Computed values

Q: What does MACE-MPA-0+D3(BJ) (machine-learned potential) give for AgAlSnTe4 (I-4, #82)?
A: The elastic stiffness c44 is 20.20 GPa, the Hill-averaged Poisson ratio is 0.313, the longitudinal wave speed cL in a polycrystal is 2.951 km/s, the transverse sound velocity vt of the polycrystalline aggregate is 1.540 km/s and the θD from elastic constants is 160.8 K.

Task: estimate the DFT (LDA) result for AgCuZnSnTe4 (I-4).
Answer: elastic stiffness c44 27.57 GPa, Hill-averaged Poisson ratio 0.337, longitudinal wave speed cL in a polycrystal 3.598 km/s, transverse sound velocity vt of the polycrystalline aggregate 1.785 km/s and θD from elastic constants 194.0 K

Q: What does PET-OMAD-S (machine-learned potential) give for SrCd3S4 (P4/mmm, #123)?
A: The elastic stiffness c44 is 25.77 GPa, the Hill-averaged Poisson ratio is 0.286, the longitudinal wave speed cL in a polycrystal is 4.489 km/s, the transverse sound velocity vt of the polycrystalline aggregate is 2.457 km/s and the θD from elastic constants is 293.2 K.

Task: estimate the PET-OMat-S+D3(BJ) (machine-learned potential) result for Y2H2ClI3 (P3m1, #156).
Answer: elastic stiffness c44 7.51 GPa and Hill-averaged Poisson ratio 0.252

Q: What does MACE-MPA-0 (machine-learned potential) give for RbNaOsO4 (I-4, #82)?
A: The elastic stiffness c44 is 4.32 GPa, the Hill-averaged Poisson ratio is 0.359, the longitudinal wave speed cL in a polycrystal is 3.000 km/s, the transverse sound velocity vt of the polycrystalline aggregate is 1.406 km/s and the θD from elastic constants is 167.8 K.

Q: What does MACE-MPA-0 (machine-learned potential) give for AgGaCl4 (I-4, #82)?
A: The elastic stiffness c44 is 3.46 GPa, the Hill-averaged Poisson ratio is 0.342, the longitudinal wave speed cL in a polycrystal is 1.730 km/s, the transverse sound velocity vt of the polycrystalline aggregate is 0.848 km/s and the θD from elastic constants is 88.25 K.

Task: estimate the PET-OMAD-S (machine-learned potential) result for Y2ZnAl3 (P3m1, #156).
Answer: elastic stiffness c44 69.98 GPa, Hill-averaged Poisson ratio 0.194, longitudinal wave speed cL in a polycrystal 5.754 km/s, transverse sound velocity vt of the polycrystalline aggregate 3.544 km/s and θD from elastic constants 427.2 K

Task: estimate the PET-OMAD-S (machine-learned potential) result for Zn3SnSeTe3 (P4/mmm, #123).
Answer: elastic stiffness c44 23.78 GPa, Hill-averaged Poisson ratio 0.290, longitudinal wave speed cL in a polycrystal 3.648 km/s, transverse sound velocity vt of the polycrystalline aggregate 1.984 km/s and θD from elastic constants 228.6 K

Q: What does PET-OMat-S (machine-learned potential) give for Mo2Ge3 (I4/mmm, #139)?
A: The elastic stiffness c44 is 17.45 GPa, the Hill-averaged Poisson ratio is 0.368, the longitudinal wave speed cL in a polycrystal is 5.026 km/s, the transverse sound velocity vt of the polycrystalline aggregate is 2.296 km/s and the θD from elastic constants is 309.7 K.

Q: What does DFT (PBEsol) give for BaCuAs (P-6m2)?
A: The elastic stiffness c44 is 31.59 GPa, the Hill-averaged Poisson ratio is 0.241, the longitudinal wave speed cL in a polycrystal is 4.137 km/s, the transverse sound velocity vt of the polycrystalline aggregate is 2.416 km/s and the θD from elastic constants is 276.1 K.

Task: estimate the MACE-MPA-0 (machine-learned potential) result for Cs2Pb2O3 (R-3m, #166).
Answer: elastic stiffness c44 6.62 GPa, Hill-averaged Poisson ratio 0.263, longitudinal wave speed cL in a polycrystal 2.616 km/s, transverse sound velocity vt of the polycrystalline aggregate 1.484 km/s and θD from elastic constants 158.7 K

Task: estimate the PET-OMAD-S (machine-learned potential) result for NbPt3 (P4/mmm, #123).
Answer: elastic stiffness c44 96.74 GPa, Hill-averaged Poisson ratio 0.340, longitudinal wave speed cL in a polycrystal 4.549 km/s, transverse sound velocity vt of the polycrystalline aggregate 2.241 km/s and θD from elastic constants 300.9 K

Q: What does PET-OMAD-S (machine-learned potential) give for Pb2SrS3 (P-3m1, #164)?
A: The elastic stiffness c44 is 43.23 GPa, the Hill-averaged Poisson ratio is 0.277, the longitudinal wave speed cL in a polycrystal is 3.769 km/s, the transverse sound velocity vt of the polycrystalline aggregate is 2.093 km/s and the θD from elastic constants is 233.7 K.

Q: What does PET-OMat-S (machine-learned potential) give for LaRuSn (P4/nmm)?
A: The elastic stiffness c44 is 11.79 GPa and the Hill-averaged Poisson ratio is 0.320.

Q: What does DFT (LDA) give for Sn4STe3 (R-3m)?
A: The elastic stiffness c44 is 53.07 GPa, the Hill-averaged Poisson ratio is 0.240, the longitudinal wave speed cL in a polycrystal is 3.857 km/s, the transverse sound velocity vt of the polycrystalline aggregate is 2.255 km/s and the θD from elastic constants is 243.9 K.

Q: What does PET-OMat-S (machine-learned potential) give for NiCo2Ga3 (P4/mmm, #123)?
A: The elastic stiffness c44 is 94.07 GPa, the Hill-averaged Poisson ratio is 0.348, the longitudinal wave speed cL in a polycrystal is 5.190 km/s, the transverse sound velocity vt of the polycrystalline aggregate is 2.506 km/s and the θD from elastic constants is 365.0 K.